compound  symmetry  theory  elastic stiffness c44 [GPa]
RuCoNiSi6  P3m1  PET-OMat-S (machine-learned potential)  47.37